| Compound | Symmetry | Case | Theory | Result |
|---|---|---|---|---|
| GaAl2AsSb2 | Imm2 | external pressure of 4.5 GPa | DFT (PBEsol) | distance from As to its farthest first-shell neighbor 2.452 angstrom; change in cell volume -6.483 % |
| In4NPAs2 | Cm | +2.4% equibiaxial strain in (001) | DFT (PBEsol) | distance from As to its farthest first-shell neighbor 2.685 angstrom; out-of-plane strain normal to (001) -2.621 % |
| Ga4As3Bi | Pmm2 | external pressure of 8 GPa | DFT (PBEsol) | distance from As to its farthest first-shell neighbor 2.402 angstrom; change in cell volume -9.912 % |
| As2Sb2SeTe5 | Pm | -1% equibiaxial strain in (001) | PBE+D3(BJ) | distance from As to its farthest first-shell neighbor 3.026 angstrom; out-of-plane strain normal to (001) 1.116 % |
| K5SnAs3 | P2_1/c | -0.5% equibiaxial strain in (001) | DFT (PBEsol) | distance from As to its farthest first-shell neighbor 2.719 angstrom |
| InAlAsSb | Pmm2 | - | DFT (PBE) | distance from As to its farthest first-shell neighbor 2.684 angstrom |
| GaB5As6 | Pmm2 | uniaxially strained by -3% along [001] | r2SCAN meta-GGA | distance from As to its farthest first-shell neighbor 2.308 angstrom; average lateral strain 0.706 % |
| Zn2AsBr | P2 | +0.8% equibiaxial strain in (001) | PBE+D3(BJ) | distance from As to its farthest first-shell neighbor 2.537 angstrom; out-of-plane strain normal to (001) -0.469 % |
| Sc2Ta2GaAs | F222 | +0.8% biaxial strain in the (010) plane | DFT (PBE) | distance from As to its farthest first-shell neighbor 2.810 angstrom; out-of-plane strain normal to (010) -0.560 % |
| Ga4AsSb3 | Amm2 | uniaxially strained by +1% along [010] | DFT (PBE) | distance from As to its farthest first-shell neighbor 2.586 angstrom; average lateral strain -0.221 % |
| In2Ga3N2As3 | Imm2 | uniaxially strained by -0.5% along [100] | DFT (PBE) | distance from As to its farthest first-shell neighbor 2.603 angstrom; average lateral strain 0.141 % |
| InAlPAs | Pmm2 | uniaxially strained by -0.5% along [001] | DFT (PBEsol) | distance from As to its farthest first-shell neighbor 2.599 angstrom; average lateral strain 0.173 % |
| In3AlSb3As | Pm | uniaxially strained by +1.2% along [010] | DFT (PBE) | distance from As to its farthest first-shell neighbor 2.739 angstrom; average lateral strain -0.316 % |
| Mg3Sb2As2P2 | Cmm2 | +0.5% uniaxial strain along [010] | r2SCAN meta-GGA | distance from As to its farthest first-shell neighbor 2.795 angstrom; average lateral strain -0.174 % |
| InGaAl8As10 | Cm | +2% equibiaxial strain in (100) | DFT (PBE) | distance from As to its farthest first-shell neighbor 2.662 angstrom; out-of-plane strain normal to (100) -1.059 % |
| Fe3Rh3AsP2 | Pm | uniaxially strained by +1.5% along [010] | DFT (PBE) | distance from As to its farthest first-shell neighbor 2.574 angstrom; average lateral strain -0.684 % |
| β-NiAs2 | - | +1.6% equibiaxial strain in (001) | r2SCAN meta-GGA | distance from As to its farthest first-shell neighbor 2.470 angstrom; out-of-plane strain normal to (001) -1.520 % |
| As2O5 | Fdd2 | +1.2% equibiaxial strain in (100) | DFT (PBEsol) | distance from As to its farthest first-shell neighbor 1.780 angstrom; out-of-plane strain normal to (100) -0.900 % |
| LaAsTe3 | P21/m | -1.5% uniaxial strain along [100] | DFT (PBE) | distance from As to its farthest first-shell neighbor 2.648 angstrom; average lateral strain 0.320 % |
| In4N3As | Amm2 | -1% equibiaxial strain in (010) | DFT (PBE) | distance from As to its farthest first-shell neighbor 2.530 angstrom; out-of-plane strain normal to (010) 0.857 % |
| As4S4TeSe | Imm2 | - | r2SCAN+D3(BJ) | distance from As to its farthest first-shell neighbor 2.492 angstrom |
| In3AsSb2 | Imm2 | at 2 GPa | DFT (PBEsol) | distance from As to its farthest first-shell neighbor 2.644 angstrom; change in cell volume -3.846 % |
| In3Ga2P3As2 | Imm2 | - | DFT-LDA | distance from As to its farthest first-shell neighbor 2.578 angstrom |
| Nb2AsP | Imm2 | +0.5% biaxial strain in the (001) plane | DFT (PBE) | distance from As to its farthest first-shell neighbor 2.632 angstrom; out-of-plane strain normal to (001) -0.469 % |